Computed values

formula	system	theory	remark	result
substitutional F on the O site in amorphous Ga-Zn-O (Ga:Zn = 1:2)	on a host O site, original nearest neighbours Ga (1.83 Å), Ga (1.85 Å) and Zn (1.99 Å)	HSE06 (relaxed in HSE06)	a learned potential made the glass; not checked against measurements; one site in one model	O-vacancy filling reaction energy vs. ½F2 (q_empty = 0, q_filled = +1, E_F at CBM, favorable below zero) -3.80 eV; O-vacancy filling reaction energy vs. ½F2 (q_empty = +2, q_filled = +1, E_F at CBM, favorable below zero) -5.41 eV
substitutional nitrogen impurity (N_O) in amorphous InGaZnO4	on a host O site, original nearest neighbours Ga (1.84 Å), Ga (1.88 Å) and Zn (2.03 Å)	DD-PBE0	a learned potential made the glass; not checked against measurements, and a related check on crystals missed; one site in one model	O-vacancy filling reaction energy vs. ½N2 (q_empty = 0, q_filled = -1, E_F at CBM, favorable below zero) -0.17 eV; O-vacancy filling reaction energy vs. ½N2 (q_empty = +2, q_filled = -1, E_F at CBM, favorable below zero) -1.10 eV
substitutional F on the O site in amorphous In-Zn-O (In:Zn = 2:1)	O site originally coordinated by two Zn at 2.07 and 2.10 Å and two In at 2.17 and 2.32 Å	DFT-r2SCAN	a learned potential made the glass; not checked against measurements; one site in one model	O-vacancy filling reaction energy vs. ½F2 (q_empty = +2, q_filled = +1, E_F at CBM, favorable below zero) -4.05 eV
substitutional Cl on the O site in amorphous In-Zn-O (In:Zn = 1:2)	per-site values, averaged	HSE06 (relaxed in HSE06)	a learned potential made the glass; not checked against measurements; the sites that gave a value needn't be typical	O-vacancy filling reaction energy vs. ½Cl2 (q_empty = 0, q_filled = +1, E_F at CBM, favorable below zero) -1.62 eV; O-vacancy filling reaction energy vs. ½Cl2 (q_empty = +2, q_filled = +1, E_F at CBM, favorable below zero) -1.66 eV
F on O's site in amorphous In2O3	at an O site originally bonded to In at 2.17 Å, In at 2.18 Å, In at 2.29 Å, In at 2.37 Å	DD-PBE0	a learned potential made the glass; not checked against measurements; one site in one model	O-vacancy filling reaction energy vs. ½F2 (q_empty = +2, q_filled = +1, E_F at CBM, favorable below zero) -3.76 eV
substitutional N at the O site in a-InGaZnO with In:Ga:Zn = 2:1:2	on a host O site, original nearest neighbours Ga (1.82 Å), Ga (1.85 Å) and Zn (1.98 Å)	DFT-HSE06	a learned potential made the glass; not checked against measurements, and a related check on crystals missed; one site in one model	O-vacancy filling reaction energy vs. ½N2 (q_empty = 0, q_filled = -1, E_F at CBM, favorable below zero) 0.22 eV; O-vacancy filling reaction energy vs. ½N2 (q_empty = +2, q_filled = -1, E_F at CBM, favorable below zero) 0.76 eV
substitutional Cl at the O site in a-InGaZnO with In:Ga:Zn = 2:1:1	O site originally coordinated by two Zn at 1.99 and 2.02 Å and two In at 2.15 and 2.17 Å	HSE06 (relaxed in HSE06)	a learned potential made the glass; not checked against measurements; one site in one model	O-vacancy filling reaction energy vs. ½Cl2 (q_empty = 0, q_filled = +1, E_F at CBM, favorable below zero) -2.00 eV; O-vacancy filling reaction energy vs. ½Cl2 (q_empty = +2, q_filled = +1, E_F at CBM, favorable below zero) -2.62 eV
substitutional N on the O site in amorphous In-Zn-O (In:Zn = 1:1)	O site, originally CN = 4 with r(O–In) = 2.08, 2.09, 2.26, 2.33 Å	DD-PBE0	a learned potential made the glass; not checked against measurements, and a related check on crystals missed; one site in one model; includes a lasting rearrangement of the glass	O-vacancy filling reaction energy vs. ½N2 (q_empty = +2, q_filled = -1, E_F at CBM, favorable below zero) 1.23 eV
substitutional Cl at the O site in a-InGaZnO with In:Ga:Zn = 3:2:1	on a host O site, original nearest neighbours Ga (1.86 Å), Ga (1.95 Å) and In (2.15 Å)	DFT-HSE06	a learned potential made the glass; not checked against measurements; one site in one model; includes a lasting rearrangement of the glass	O-vacancy filling reaction energy vs. ½Cl2 (q_empty = 0, q_filled = +1, E_F at CBM, favorable below zero) -2.98 eV; O-vacancy filling reaction energy vs. ½Cl2 (q_empty = +2, q_filled = +1, E_F at CBM, favorable below zero) -2.35 eV
Cl on O's site in amorphous In-Ga oxide (In:Ga = 1:1)	at an O site originally bonded to Ga at 2.02 Å, In at 2.09 Å, In at 2.17 Å, In at 2.33 Å	DFT-r2SCAN	a learned potential made the glass; not checked against measurements; one site in one model	O-vacancy filling reaction energy vs. ½Cl2 (q_empty = 0, q_filled = +1, E_F at CBM, favorable below zero) -1.15 eV; O-vacancy filling reaction energy vs. ½Cl2 (q_empty = +2, q_filled = +1, E_F at CBM, favorable below zero) -2.23 eV
substitutional Cl at the O site in a-InGaZnO with In:Ga:Zn = 1:3:2	O site coordinated by one Ga (1.85 Å), two In (2.06, 2.12 Å) and one Zn (2.47 Å) in the pristine host	DFT-HSE06	a learned potential made the glass; not checked against measurements; one site in one model	O-vacancy filling reaction energy vs. ½Cl2 (q_empty = 0, q_filled = +1, E_F at CBM, favorable below zero) -0.64 eV; O-vacancy filling reaction energy vs. ½Cl2 (q_empty = +2, q_filled = +1, E_F at CBM, favorable below zero) -1.82 eV
F on O's site in amorphous In-Ga oxide (In:Ga = 2:1)	at an O site originally bonded to Ga at 1.83 Å, In at 2.03 Å, In at 2.11 Å	DFT-r2SCAN	a learned potential made the glass; not checked against measurements; one site in one model	O-vacancy filling reaction energy vs. ½F2 (q_empty = 0, q_filled = +1, E_F at CBM, favorable below zero) -4.87 eV; O-vacancy filling reaction energy vs. ½F2 (q_empty = +2, q_filled = +1, E_F at CBM, favorable below zero) -4.24 eV